MACE-MPA-0+D3(BJ) (machine-learned potential) run on fluorite TiO2 [No. 225] finished: energy relative to anatase = 216.9 meV per atom